First-principles data

monoclinic hafnium dioxide [P2₁/c], Ba_Hf–F_O, on the O site with 3 Hf neighbours at a mean 2.08 Å, net spin 1 μB at charge 0 and 0 μB at charge -1
functional: r²SCAN
remark: one charge is never the lowest (negative U)
mass-weighted structural difference ΔQ = (Σ m_i ΔR_i²)^½ between charge states 0 and -1: 4.91 amu^½ Å
ΔR_max between charge states 0 and -1: 0.29 Å

amorphous Ga-Zn mixed oxide with a molar Ga-to-Zn ratio of 2:1, O atom (bonded to 2 Ga and 1 Zn; 2.95 Å from the defect) at interstitial H (charge -1; as H on metal; nearest metals Ga at 1.6 Å, Zn at 1.8 Å, Zn at 3.0 Å, Ga at 3.4 Å and Ga at 3.4 Å)
functional: LAK on r2SCAN geometries
remark: such values missed their lab check; a learned potential made the glass; usually not the lowest form at this charge
¹⁷O quadrupole coupling C_Q (eQV_zz/h): 5.37 MHz

monoclinic zirconium oxide [P2₁/c], Ti_Zr–Oᵢ, charge -1, spin 1/2, about C1 symmetry, nucleus: O with 3 Zr at 2.06 to 2.12 Å, 4.46 Å from the atom with the most spin
functional: HSE06
remark: this charge is never the stable one
a_iso(¹⁷O): -5.27 MHz
anisotropic ¹⁷O hyperfine coupling constant b (A∥ = a + 2b): -3.14 MHz
¹⁷O quadrupole coupling constant: -0.81 MHz
η: 0.67
net unpaired spin inside the atomic Voronoi polyhedron: 0.017 electrons
local s-channel spin population (PAW-sphere projection): 0.001 electrons

rutile (titania), Ag_Ti, charge 0, spin 1/2, about D2h symmetry, nucleus: Ag with 6 O at 2.00 to 2.09 Å, part of the defect and with the most spin
functional: PBEsol on HSE06 geometries
remark: transition-metal guests' couplings missed their lab check; this charge is never the stable one; the orbital term is left out, and may be large
b(¹⁰⁷Ag) (A∥ = a + 2b): -23.2 MHz

a-ZnSnO₃, reaction Sn-O + H2O → Sn-OH + H-O of one molecule with one Sn-O bond, at one 2.02 Å bond picked for a low transition state, with the attacked Sn bonded to 5 O, and the leaving O to 1 Zn and 2 Sn at angles of 117° and 141° to the bond
functional: r2SCAN+rVV10
remark: a learned potential made the glass; other bonds change too; the energy may include a settling of the glass
ZPVE contribution to the reactant-complex energy (w.r.t. the infinitely separated molecule and glass): 0.11 eV
zero-point vibrational energy correction to the reaction energy (isolated molecule and bare glass as reactants): 0.12 eV

OH-terminated α-cristobalite SiO₂(101) with 4.9 single Si-OH groups per nm², band of the bend of OH bonded to Si (mixed with the Si-O stretch of OH bonded to Si; one mode per cell) at the reacting site after the step O-MoCl4* + N2H4 → O-MoCl3(NHNH2)* + HCl (earlier: MoCl5 binds at O-H and loses Cl as HCl), 1.6 nm² cell
functional: r2SCAN+rVV10
remark: the product may have lower forms
relative contribution of the named vibration to the band: 67 %

fifth transition state in the aqueous cleavage of the Si-N bond of SiF2-NH in the ring SiF2NH(SiH2NH)3 (a cluster model of silicon nitride) by HF, 3 further explicit waters, etchant at 1 mol/L, associative path; at this point: Si-N breaks
functional: ωB97M-V/SMD//B3LYP-D4
Si-N Wiberg bond order (bond to the leaving group): 0.04
intrinsic atomic orbital (IAO) charge on the Si center: 1.99 e
IAO charge q(N) of the leaving atom: -1.03 e

rhombohedral Bi2Se3 [R-3m], S on Se's site, on the 3a site with 6 Bi neighbours at a mean 3.07 Å
functional: r2SCAN+rVV10
sulfur Bader net charge at a total defect charge of 0: -1.02 e

N_O point defect close to the interface of amorphous SiO₂ on amorphous InGaZnO₄, 1.3 Å into the amorphous InGaZnO4 from interface 1, at a site bonded to 1 Ga + 2 In
functional: TASK
remark: one site in one model; a metastable level in HSE06; the glass itself may hold the carrier; not converged with the cell's size; the same calculation in HSE06 missed its lab check
thermodynamic transition level ε(+1/0) relative to the valence band maximum of amorphous InGaZnO₄: 0.13 eV

sp²-bonded amorphous BN, reaction B-N + HBr → B-Br + H-N of one molecule with one B-N bond, at one 1.46 Å bond picked as typical, with the attacked B bonded to 3 N, and the leaving N to 3 B at angles of 121° and 129° to the bond
functional: PBE0-D3(BJ) on r2SCAN+rVV10 geometries
remark: the glass is a bond-switching model
theoretical electronic gap of the cell at k = 0 before the gas molecule enters: 4.21 eV

splitting of surface-bound MoO(acac) into MoO* and acac* at Mo(321), acac: acetylacetonate
functional: r2SCAN+rVV10//rev-vdW-DF2
remark: the same calculation in rev-vdW-DF2 missed its lab check
activation energy (E_a) relative to the adsorbed reactant state: 0.77 eV

amorphous mixed oxide of indium, gallium and zinc in the atomic proportions 1:1:2, nearest metal to an H on metal at an O vacancy holding one H (charge -1; with two electrons trapped on metals)
functional: HSE06 ΔSCF on r2SCAN geometries
remark: not checked against measurements; a learned potential made the glass; without the cell's charged background, about 0.2 eV higher per unit of positive charge; some sites may ionize in a larger cell; some sites include a lasting rearrangement of the glass; most sites are probably less stable than at charge +1
mean shift in Zn 2p core-electron binding energy (ΔCEBE) across 18 sites where the atom is zinc, measured from that element's average in the defect-free film: 0.11 eV
minimum Zn 2p core-level shift (CLS) across 18 Zn sites, referenced to the mean Zn binding energy in the defect-free film: -0.56 eV
highest zinc 2p binding-energy shift among the 18 sites occupied by zinc, with that element's mean in the defect-free film taken as zero: 0.58 eV

C at an interstitial site near the interface between (0001)-oriented 4H-SiC and its Al₂O₃ overlayer, 0.5 Å into the amorphous Al2O3 from interface 2, the C face, (000-1), of 4H-SiC against Al2O3, bonded to 1 C + 3 Si at charge +2, bonded to 2 Al + 1 C + 1 Si at charge -4
functional: TASK
remark: one site in one model; includes a wider rearrangement of the stack; involves a charge that breaks a bond of the interface's own; not converged with the cell's size; the same calculation in HSE06 missed its lab check
defect level (0/-2) above E_V of 4H-SiC: 0.99 eV
defect level (-2/-3) above E_V of 4H-SiC: 2.59 eV

amorphous Ga-Zn mixed oxide with a molar Ga-to-Zn ratio of 1:2, O atom (bonded to 1 Ga and 3 Zn; 3.42 Å from the defect) at an O vacancy with one H 4.0 Å away (charge -1; as H on metal; the missing O was bonded to 1 Ga and 2 Zn; the metals nearest to the vacant site are Zn at 1.4 Å, Zn at 1.7 Å, Ga at 2.1 Å, Ga at 3.1 Å and Zn at 3.2 Å)
functional: r²SCAN
remark: such values missed their lab check; a learned potential made the glass; metals trap two of the electrons, and in HSE06 such forms are almost never as stable as charge +1
¹⁷O quadrupole coupling C_Q (eQV_zz/h): -3.81 MHz
quadrupole asymmetry parameter η: 0.48

adsorbate-free Co(0001), C atom (in C11H10Co2O5; bonded to O and Co, and to Co of the surface) of the adsorbed product of the step CCTBA → CO* + C11H10Co2O5* (CCTBA dissociates at its Co-C bond), coverage 1.19 per nm²
functional: PBEsol ΔSCF on r2SCAN+rVV10 geometries
remark: not checked against measurements; the product may have lower forms
core-level C 1s binding-energy shift (relative to C bonded to O and Co in gaseous CCTBA, a mean over 6 such atoms, after adding the adsorbate-free surface's work function): -2.42 eV

hydroxylated wurtzite ZnO(101̄0) slab with surface densities of 3.0 terminal OH, 3.0 bridging OH and 3.0 H₂O per nm², N atom (in C4H12NSi; bonded to 2 C and Si) of the adsorbed product of the step O-H* + SiH2(NEt2)2 → O-SiH2(NEt2)* + HNEt2, coverage 0.75 per nm²
functional: r2SCAN+rVV10
remark: the product may have lower forms
bond length d(N-C): 1.46 Å
bond length d(N-Si): 1.72 Å
z coordinate relative to the highest non-hydrogen atom of the slab without adsorbate: 1.8 Å

AlAs [F-43m], interstitial Zn at the As core of the 90° Shockley partial, Burgers vector 1/6⟨112⟩, line along ⟨110⟩, glide plane (111), core structure: glide set, with the double-period reconstruction, one defect per 16.1 Å of line
functional: r²SCAN
remark: not checked against measurements
+2/0 charge-state transition energy in the bulk crystal, away from the dislocation, referenced to the bulk valence band edge: 1.06 eV

amorphous mixed oxide of indium, gallium and zinc in the atomic proportions 5:1:3, O atom (bonded to 2 In and 2 Zn; 2.65 Å from the defect) at an O vacancy holding two H (charge 0; as two H on metals; the missing O was bonded to 2 In, 1 Ga and 1 Zn; nearest metals Zn at 2.1 Å, Ga at 2.1 Å, In at 2.2 Å, In at 2.3 Å and In at 3.4 Å)
functional: r²SCAN
remark: such values missed their lab check; a learned potential made the glass
¹⁷O quadrupole coupling C_Q (eQV_zz/h): 2.24 MHz
quadrupole asymmetry parameter η: 0.59

aluminium nitride, Os_Al, net spin 3 μB at charge -2 and 2 μB at charge -3
functional: DD-r2SCAN
remark: such values missed their lab check
optical ionization energy (vertical) for electron detrapping from charge -3: 1.75 eV
photon energy of vertical emission on hole capture at charge -3, if radiative: 4.90 eV

amorphous Ga-Zn oxide (Ga:Zn = 1:1), Zn atom (bonded to 4 O; 3.34 Å from the defect) at an O vacancy with one H 2.5 Å away (charge -1; as H on metal; the missing O was bonded to 1 Ga and 2 Zn; the metals nearest to the vacant site are Ga at 1.6 Å, Zn at 1.7 Å, Zn at 2.2 Å, Ga at 2.9 Å and Ga at 3.3 Å)
functional: r²SCAN
remark: not checked against measurements; a learned potential made the glass; metals trap two of the electrons; without the cell's charged background, about 0.2 eV higher per unit of positive charge; with the core hole its sign may differ
initial-state zinc 1s core-electron binding energy minus its mean value in the film without defects: 0.30 eV
initial-state zinc 1s core-electron binding energy minus that of the same atom without the defect: -0.11 eV

surface reaction CH₂CHCH₂* → CH₂CHCH* + H* over θ-CuAl₂(101) (Al/Cu termination)
functional: r2SCAN+rVV10//rev-vdW-DF2
remark: the same calculation in rev-vdW-DF2 missed its lab check; the surface itself rearranges
activation energy (E_a) relative to the adsorbed reactant state: 1.16 eV

monoclinic Ga₂O₃ (β phase, C2/m) with a substitutional Nb density of 6.3×10²⁰/cm³ (1.67% of the Ga lattice sites), periodic array of neutral dopants, site beside 6 O, at the undoped r2SCAN lattice, site symmetry m
functional: r²SCAN
remark: the same calculation in HSE06 missed its lab check; dopant states pin the Fermi level, so the carrier count is an estimate
spin-orbit correction to the optical effective mass m*_opt in a rigid-band model of the pristine host at equal electron density: 0.0 %

(111)-oriented copper with 27.3 × 10¹⁴ hydrogen atoms/cm² added to its bare surface, recoil ejection of Cu from the surface, kick along the outward normal to the Cu atom, which has 9 Cu-Cu and 4 Cu-H bonds to the surface and lies 0.98 Å below the highest atom, 0.66 nm² cell at 0 K, one trajectory after a recoil of 6.027 eV
functional: r2SCAN molecular dynamics
remark: may be off, as the trajectory didn't conserve energy well
polar angle of the CuH flight direction upon escape from the surface: 30 deg
lateral KE of the ejected CuH as it comes clear: 0.19 eV
internal kinetic energy E_kin,int of CuH on clearing the surface: 0.07 eV
substrate kinetic energy as CuH escapes from the surface: 0.87 eV
maximum atomic displacement in the slab as the CuH clears the surface: 2.01 Å

the reaction Ru(CO)5* → Ru(CO)4* + CO* on Ru(0001) precovered with 7.5 NH per nm², 1.59 nm² cell
functional: rev-vdW-DF2
remark: this method missed its lab check on clean surfaces' barriers; a ligand is bound by another atom than usual; an adsorbed state may be short-lived; it may split as it lands; the layer has a lower arrangement that the search missed
activation energy (E_a) relative to the adsorbed reactant state: 0.08 eV

gallium(III) arsenide, B_Ga–V_As, charge 0, spin 1/2, about Cs symmetry, nucleus: As with 4 Ga at 2.45 to 2.46 Å, 5.87 Å from the atom with the most spin, mean of 2 alike
functional: HSE06
remark: this charge is never the stable one
arsenic-75 quadrupolar coupling constant C_Q: 9.47 MHz
η: 0.15
net unpaired spin inside the atomic Voronoi polyhedron: 0.020 electrons
local s-channel spin population (PAW-sphere projection): 0.004 electrons
p-projected spin magnetization within the atom's PAW sphere: 0.008 electrons

amorphous LaAlO3, reaction Al-O + NH3 → Al-NH2 + H-O of one molecule with one Al-O bond, at one 1.81 Å bond picked as typical, with the attacked Al bonded to 4 O, and the leaving O to 2 Al and 2 La at angles of 94°, 97° and 158° to the bond
functional: PBE0-D3(BJ) on r2SCAN+rVV10 geometries
remark: a learned potential made the glass; the attacked bond doesn't fully break; the search may have missed a lower form
theoretical band gap E_g of the simulation cell (Γ point, product): 5.89 eV

W_Zn-doped MgZnO₂ (Pmc21) at 6.25% site fraction, 1.3×10²¹ W/cm³, ordered alloy, periodic array of neutral dopants, at the undoped r2SCAN lattice, site symmetry 1, no spin-orbit coupling
functional: TASK on r2SCAN geometries
remark: not checked against measurements; another form is close in energy, and other methods may prefer it
theoretical lowest majority-spin in-gap impurity band centre, E − E_VBM: 1.96 eV
theoretical bottom of the lowest majority-spin impurity band in the gap, above the valence band edge: 1.82 eV
theoretical upper edge of the lowest majority-spin in-gap impurity band above the VBM: 2.08 eV
lowest in-gap impurity-band filling (majority spin): 100 %
W character of the lowest majority spin in-gap impurity band: 55 %
weight on atoms neighboring W of the lowest majority-spin impurity band in the band gap: 20 %

nickel monosilicide [Pnma], F randomly substituted for Si, 6.2 per 100 lattice sites, or 12% of the Si sites
functional: GGA-PBEsol
remark: many defects may have changed form on relaxing; a cell changed shape, which a film might not allow
atomic RMSD from ideal lattice sites: 0.19 Å
largest eigenvalue of the strain tensor relative to the volume-matched perfect crystal, in any cell, accurate to within 2 points: 5.2 %

α-aluminium oxide [R3̄c], Ca_Al, charge -1
functional: r2SCAN + T-matrix
remark: not checked against measurements; the defect's scattering is probably a little low; a charged defect's resonance can depend on the cell's size
first (lowest) phonon-scattering resonance frequency, from phase shifts, whether sharp or broad: 5.3 THz

amorphous In-Ga mixed oxide with a molar In-to-Ga ratio of 2:1, O atom (neighbours Ga at 1.90 Å (which has 5 O), In at 2.10 Å (4 O), In at 2.25 Å (6 O); 2.46 Å from the defect) at an O vacancy with one H 4.1 Å away (charge -1; as H on metal; the missing O was bonded to 1 In and 2 Ga; the metals nearest to the vacant site are In at 1.6 Å, In at 1.6 Å, In at 2.9 Å, In at 3.2 Å and Ga at 3.5 Å)
functional: r²SCAN
remark: such values missed their lab check; a learned potential made the glass; metals trap two of the electrons, and in HSE06 such forms are almost never as stable as charge +1
¹⁷O quadrupole coupling C_Q (eQV_zz/h): 4.04 MHz
quadrupole asymmetry parameter η: 0.63

gas-phase dissociative ionization e⁻ + Sc(OH)(OEt)2 → Sc(OH)(OEt) + OEt⁺ (rearranged) + 2 e⁻
functional: PBE0-D3(BJ)//ωB97X-D3(BJ)
remark: not checked against measurements
E_th (thermochemical, 0 K): 11.06 eV

gaseous Fe(chd)(CO)3⁺, doublet, cation of: tricarbonyl(1,3-cyclohexadiene)iron
functional: PBE0-D3(BJ)//ωB97X-D3(BJ)
electronic energy difference E(quartet) − E(doublet): 0.54 eV